Simulation summary

| Formula | Symmetry | System | Functional | Remark | Result |
|---|---|---|---|---|---|
| LiMg₂RuH₇ | P6₃/mmc, No. 194 | Ruᵢ defect | r2SCAN with HSE06 band edges | - | transition level (3-/4-) above Ev 4.09 eV; transition level (3-/4-) below Ec 0.45 eV |
| TlAgS(001) | Pnma, No. 62 | Ag termination above S, from the bulk band edges | r²SCAN | - | IP 3.92 eV |
| wurtzite InP | - | Si_P defect, in the growth environment that most promotes this defect | r2SCAN+rVV10 with HSE06 band edges | - | formation energy (EF = Eg/2) 0.97 eV |
| ZnPdF6 | R-3 | (10-11) surface, ending in half a plane of Zn over F, from the bulk band edges | r²SCAN | - | electron affinity χ 7.72 eV |
| GaP | - | S_P-Hᵢ complex | r²SCAN | - | metastable double donor level (2+/1+) above Ev 0.82 eV; metastable donor level (1+/0) above Ev -0.10 eV |
| β-Li3TaO4 | C2/c | F on O's site, site 8f at 0.2 0.12 0.37 | r2SCAN with HSE06 band edges | further charges may be stable | PL band width W(300 K) for hole capture by the 0 state 0.77 eV |
| Ba₂CaMoO₆(100) | Fm-3m, No. 225 | CaMoO₄ termination above O, from the bulk band edges | HSE06 | - | IP 6.33 eV |
| D019 Mg₃Sn(10-11) | - | MgSn termination above 2 Mg | r²SCAN | - | Δz of surface Sn (positive away from the slab center) -0.18 Å; Δz of surface Mg (positive away from the slab center) -0.10 Å |
| Ag₂HgSnSe₄(100) | Pmn2₁, No. 31 | AgSe termination above HgSnSe₂ | r2SCAN+rVV10 | - | surface formation energy 0.44 J/m2 |
| AgNi(SO4)2 | P-1 | (001) surface, ending in half a plane of Ag over O | r²SCAN | - | calculated surface gap 0.14 eV |
| pre-perovskite PbTiO₃ | I4/m, No. 87 | Cl_O defect, Wyckoff position 8h (0.26, 0.55, 0) | r2SCAN with HSE06 band edges | - | zero-phonon line for hole capture in charge state 0 2.80 eV; structural relaxation energy after a defect of charge 0 captures a hole 0.75 eV; average phonon energy ⟨ħω⟩ for hole trapping at a defect of charge 0 76 meV; lower limit of the Huang-Rhys parameter for hole capture at q = 0 9.9; classical NMP hole-capture barrier (initial charge state 0) 1.39 eV; free-to-bound emission peak (radiative hole capture, initial q = 0) 2.04 eV |
| CuAu-ordered Ga₂AsP | P-4m2, No. 115 | O_P defect | HSE06 | further charges may be stable | transition level (1+/1-) above Ev 1.09 eV; transition level (1+/1-) below Ec 0.80 eV |
| CsBiF₆ | R-3, No. 148 | electron self-trapping | r²SCAN | - | polaron self-trapping energy 1.08 eV; energy level below the conduction band minimum 2.42 eV; energy cost of the lattice distortion 1.34 eV |
| LaScC(013) | Pmmn, No. 59 | La termination above Sc and C | r2SCAN+rVV10 | - | surface formation energy 0.96 J/m2 |
| KNaPrNbO₅(100) | P4/nmm, No. 129 | 2 O termination above KNaPrNbO, from the bulk band edges | HSE06 | 4f levels left out | IP 5.08 eV |
| Zr₈C₂N | C2/m, No. 12 | - | r²SCAN | - | nearest-neighbour bond length d(Zr–C) 2.23 Å; nearest-neighbour bond length d(Zr–N) 2.25 Å |
| RbH₂SBr | Pmma, No. 51 | - | r2SCAN+rVV10 | - | nearest-neighbour bond length d(H–S) 1.36 Å; nearest-neighbour bond length d(H–Br) 2.50 Å; nearest-neighbour bond length d(Rb–Br) 3.41 Å |
| Gd₂Ti₁.₅Sn₀.₅O₇ | Fd-3m, No. 227 | random mixed crystal | r²SCAN | - | average Ti–O bond length 1.97 Å; average Sn–O bond length 2.05 Å |
| V2P4S13 | P-1 | (011) surface, ending in 2 S over 2 S and S, from the bulk band edges | r2SCAN+rVV10 | - | electron affinity χ 5.16 eV |
| NbRhGe | Pnma | (001) surface, ending in Rh over Ge | r²SCAN | - | isotropic surface stress f (tensile positive) 3.6 N/m |
| GdVO₄(110) | I4₁/amd, No. 141 | 2 O termination above GdV | r²SCAN | - | E − E_VBM of occupied surface states 0.37 eV; isotropic surface stress f (tensile positive) 1.6 N/m |
| InGa₃N₄ | P3m1, No. 156 | Nᵢ defect | HSE06 | - | donor level (1+/0) above Ev 1.47 eV; donor level (1+/0) below Ec 0.38 eV |
| Na₃GaB₄O₉(001) | P2₁/m, No. 11 | GaO termination above 2 O | r²SCAN | - | surface formation energy 1.03 J/m2 |
| Pb₂B₂O₅ | P1, No. 1 | V_Pb defect, site at 0.57 0.95 0.86, multiplicity 1, Wyckoff letter a | HSE06 | further charges may be stable | double acceptor level (1-/2-) above Ev 1.03 eV; double acceptor level (1-/2-) below Ec 2.74 eV |
| monoclinic HfO₂ | - | Nb_Hf-S_O complex | HSE06 | a level of Nb_Hf–S_O may be missing | net spin magnetic moment ms at defect charge +5 0 Bohr magnetons; net spin magnetic moment ms at defect charge +3 0 Bohr magnetons; net spin magnetic moment ms at defect charge +1 0 Bohr magnetons; net spin magnetic moment ms at defect charge 0 1 Bohr magnetons; net spin magnetic moment ms at defect charge -1 2 Bohr magnetons |
| GeAs₂Te₄(10-110) | R-3m, No. 166 | Te termination above As, from the bulk band edges | r2SCAN+rVV10 | - | electron affinity χ 4.29 eV |
| Ni₁₉Ge₁₂(110) | C2, No. 5 | Ni₅Ge₃ termination above NiGe | r²SCAN | - | vacuum work function 4.90 eV |
| LiBC4N4 | P-43m | neutral C vacancy, C-rich | r²SCAN | - | E_form 0.43 eV |
| Ag₂CdGeTeSe₃ | Cm, No. 8 | Al_Ge defect, in the growth environment that most promotes this defect | r2SCAN+rVV10 with HSE06 band edges | - | E_f(q = 0, EF = E_VBM) 0.83 eV; E_f(q = -1, EF = E_VBM) 0.84 eV |
| Bi₃InMo₂O₁₂(100) | C2/c, No. 15 | O termination above O and Mo, from the bulk band edges | HSE06 | - | IP 7.64 eV |
| anatase TiO₂ | I4₁/amd, No. 141 | F_O-Mg_Ti complex | r²SCAN | the host may rearrange around F_O–Mg_Ti(+1) | binding energy for (F_O–Mg_Ti)[1+] formed from F_O[1+] + Mg_Ti[0] (positive if bound) 0.41 eV |
| Lu₃AlO₆(21-34) | R-3, No. 148 | LuO termination above LuO₂ | r²SCAN | - | Δz of surface O (positive away from the slab center) -0.07 Å; Δz of surface Lu (positive away from the slab center) -0.28 Å |